DFT results

Si$_5$Ge$_3$Sn$_2$ (Cm), under uniaxial strain of -1.5% in the [001] direction; r²SCAN; volume: 23 Å3/atom
Al$_2$OTeCl$_2$ (Pmmn), P = 1 GPa; r2SCAN+rVV10; volume: 19 Å3/atom